First-principles data

Compound  Symmetry  Theory  Remark  Energy relative to the P2/m structure [meV/atom]
ScYO₃  #221  rSCAN  doubtful: it includes the strain energy of another functional's geometry  407.2
In3GaN4  P63mc  GFN1-xTB (tight binding)  -  -184.2
AlGaN₂  #33  PW91  doubtful: it includes the strain energy of another functional's geometry  -339.0
AlCo  #166  PET-OMat-S (machine-learned potential)  -  169.0
B2 WTa  -  PBEsol  doubtful: it includes the strain energy of another functional's geometry  -44.65
B2 AuLi  -  SCAN  doubtful: it includes the strain energy of another functional's geometry  -55.80
NbTiN₂  #141  LAK  doubtful: it includes the strain energy of another functional's geometry  11.22
BiSb  #216  RPBE  doubtful: it includes the strain energy of another functional's geometry  188.8
CaTi2S4  C2/m  LDA  doubtful: it includes the strain energy of another functional's geometry  17.69
L10 NiCo  -  PET-OMat-S (machine-learned potential)  -  2.87
orthorhombic ScLaO₃  -  PBE  -  -200.8